First-principles data

With WC, we obtain for a (100)-oriented film of Ag3Au8 (~13 Å slab cut parallel to the {510} planes of the cubic parent structure) a work function of 4.72 eV.

With HSEsol, we obtain for a (11-20) slab of GeIrTi (space group #187) (8.5 Å thick layer) a work function of 4.68 eV.